At the Boltzmann equation in PET-MAD, on a structure that the potential relaxed and DFT didn't level, LaCuO2 in R-3m (temperature: 300, grain: 50) shows an average lattice thermal conductivity at 300 K for a grain size of 50 nm (BTE, machine-learning potential) of 5.06 W m-1 K-1.

At the Boltzmann equation in PET-OMat, on a structure that the potential relaxed and DFT didn't level, PbCu2O4 in I4_1/a (temperature: 300, grain: 50) shows an average lattice thermal conductivity at 300 K for a grain size of 50 nm (BTE, machine-learning potential) of 2.19 W m-1 K-1.

At the Boltzmann equation in PET-OMat, on a structure that the potential relaxed and DFT didn't level, CdFe2O4 in Fd-3m (temperature: 300, grain: 50) shows an average lattice thermal conductivity at 300 K for a grain size of 50 nm (BTE, machine-learning potential) of 4.68 W m-1 K-1.

According to Boltzmann equation in PET-MAD, on a structure that the potential relaxed and DFT didn't, BaFe3PtSb12 in R-3 (temperature: 300, grain: 50) has an average lattice thermal conductivity at 300 K for a grain size of 50 nm (BTE, machine-learning potential) of 2.65 W m-1 K-1.

At the Boltzmann equation in PET-MAD, on a structure that the potential relaxed and DFT didn't level, SrAs in P-62m (temperature: 300, grain: 50) shows an average lattice thermal conductivity at 300 K for a grain size of 50 nm (BTE, machine-learning potential) of 2.20 W m-1 K-1.

At the Boltzmann equation in PET-MAD, on a structure that the potential relaxed and DFT didn't level, BaFe2Ir2Sb12 in C2/m (temperature: 300, grain: 50) shows an average lattice thermal conductivity at 300 K for a grain size of 50 nm (BTE, machine-learning potential) of 3.23 W m-1 K-1.

According to Boltzmann equation in PET-MAD, on a structure that the potential relaxed and DFT didn't, In15As13S3 in R3m (temperature: 300, grain: 50) has an average lattice thermal conductivity at 300 K for a grain size of 50 nm (BTE, machine-learning potential) of 1.81 W m-1 K-1.

According to Boltzmann equation in PET-MAD, on a structure that the potential relaxed and DFT didn't, HfW6O14 in P3 (temperature: 300, grain: 50) has an average lattice thermal conductivity at 300 K for a grain size of 50 nm (BTE, machine-learning potential) of 5.37 W m-1 K-1.

At the Boltzmann equation in PET-MAD, on a structure that the potential relaxed and DFT didn't level, W5MoO12 in P2_12_12_1 (temperature: 300, grain: 50) shows an average lattice thermal conductivity at 300 K for a grain size of 50 nm (BTE, machine-learning potential) of 4.73 W m-1 K-1.

According to Boltzmann equation in PET-MAD, on a structure that the potential relaxed and DFT didn't, Bi2MgO6 in P4_2/mnm (temperature: 300, grain: 50) has an average lattice thermal conductivity at 300 K for a grain size of 50 nm (BTE, machine-learning potential) of 5.80 W m-1 K-1.

At the Boltzmann equation in PET-OMat, on a structure that the potential relaxed and DFT didn't level, CuVO2 in R-3m (temperature: 300, grain: 50) shows an average lattice thermal conductivity at 300 K for a grain size of 50 nm (BTE, machine-learning potential) of 10.26 W m-1 K-1.

At the Boltzmann equation in PET-MAD, on a structure that the potential relaxed and DFT didn't level, Ag3Au3In2Ga4O12 in P-62m (temperature: 300, grain: 50) shows an average lattice thermal conductivity at 300 K for a grain size of 50 nm (BTE, machine-learning potential) of 5.24 W m-1 K-1.

At the Boltzmann equation in PET-MAD, on a structure that the potential relaxed and DFT didn't level, SrThAs2 in Fd-3m (temperature: 300, grain: 50) shows an average lattice thermal conductivity at 300 K for a grain size of 50 nm (BTE, machine-learning potential) of 1.83 W m-1 K-1.

At the Boltzmann equation in PET-MAD, on a structure that the potential relaxed and DFT didn't level, ScPdBi in F-43m (temperature: 300, grain: 50) shows an average lattice thermal conductivity at 300 K for a grain size of 50 nm (BTE, machine-learning potential) of 3.44 W m-1 K-1.

At the Boltzmann equation in PET-MAD, on a structure that the potential relaxed and DFT didn't level, Cd2SnSiAs4 in I-4 (temperature: 300, grain: 50) shows an average lattice thermal conductivity at 300 K for a grain size of 50 nm (BTE, machine-learning potential) of 2.13 W m-1 K-1.

At the Boltzmann equation in PET-MAD, on a structure that the potential relaxed and DFT didn't level, CuRhO2 in P6_3/mmc (temperature: 300, grain: 50) shows an average lattice thermal conductivity at 300 K for a grain size of 50 nm (BTE, machine-learning potential) of 20.49 W m-1 K-1.

According to Boltzmann equation in PET-MAD, on a structure that the potential relaxed and DFT didn't, In6As4S3 in R3 (temperature: 300, grain: 50) has an average lattice thermal conductivity at 300 K for a grain size of 50 nm (BTE, machine-learning potential) of 1.73 W m-1 K-1.

According to Boltzmann equation in PET-MAD, on a structure that the potential relaxed and DFT didn't, TaIrSn in F-43m (temperature: 300, grain: 50) has an average lattice thermal conductivity at 300 K for a grain size of 50 nm (BTE, machine-learning potential) of 6.62 W m-1 K-1.

At the Boltzmann equation in PET-MAD, on a structure that the potential relaxed and DFT didn't level, AgInSi2As4 in I-4 (temperature: 300, grain: 50) shows an average lattice thermal conductivity at 300 K for a grain size of 50 nm (BTE, machine-learning potential) of 1.97 W m-1 K-1.

According to Boltzmann equation in PET-OMat, on a structure that the potential relaxed and DFT didn't, LiAg3Mn2O6 in C2/m (temperature: 300, grain: 50) has an average lattice thermal conductivity at 300 K for a grain size of 50 nm (BTE, machine-learning potential) of 8.04 W m-1 K-1.

At the Boltzmann equation in PET-MAD, on a structure that the potential relaxed and DFT didn't level, HgGa2SnP4 in I-4 (temperature: 300, grain: 50) shows an average lattice thermal conductivity at 300 K for a grain size of 50 nm (BTE, machine-learning potential) of 3.45 W m-1 K-1.

At the Boltzmann equation in PET-MAD, on a structure that the potential relaxed and DFT didn't level, NaCu3Sn2O6 in C2/m (temperature: 300, grain: 50) shows an average lattice thermal conductivity at 300 K for a grain size of 50 nm (BTE, machine-learning potential) of 5.13 W m-1 K-1.

At the Boltzmann equation in PET-MAD, on a structure that the potential relaxed and DFT didn't level, AgInO2 in R-3m (temperature: 300, grain: 50) shows an average lattice thermal conductivity at 300 K for a grain size of 50 nm (BTE, machine-learning potential) of 7.82 W m-1 K-1.

At the Boltzmann equation in PET-OMat, on a structure that the potential relaxed and DFT didn't level, Fe2GeO4 in Fd-3m (temperature: 300, grain: 50) shows an average lattice thermal conductivity at 300 K for a grain size of 50 nm (BTE, machine-learning potential) of 7.12 W m-1 K-1.

According to Boltzmann equation in PET-MAD, on a structure that the potential relaxed and DFT didn't, HgCdS2 in I-42d (temperature: 300, grain: 50) has an average lattice thermal conductivity at 300 K for a grain size of 50 nm (BTE, machine-learning potential) of 0.52 W m-1 K-1.

According to Boltzmann equation in PET-OMat, on a structure that the potential relaxed and DFT didn't, FeOF in P-6m2 (temperature: 300, grain: 50) has an average lattice thermal conductivity at 300 K for a grain size of 50 nm (BTE, machine-learning potential) of 9.74 W m-1 K-1.

According to Boltzmann equation in PET-MAD, on a structure that the potential relaxed and DFT didn't, NaCuO2 in C2/m (temperature: 300, grain: 50) has an average lattice thermal conductivity at 300 K for a grain size of 50 nm (BTE, machine-learning potential) of 10.64 W m-1 K-1.

According to Boltzmann equation in PET-MAD, on a structure that the potential relaxed and DFT didn't, InAs in Pa-3 (temperature: 300, grain: 50) has an average lattice thermal conductivity at 300 K for a grain size of 50 nm (BTE, machine-learning potential) of 2.63 W m-1 K-1.

According to Boltzmann equation in PET-MAD, on a structure that the potential relaxed and DFT didn't, BaBe2P2 in P-3m1 (temperature: 300, grain: 50) has an average lattice thermal conductivity at 300 K for a grain size of 50 nm (BTE, machine-learning potential) of 5.77 W m-1 K-1.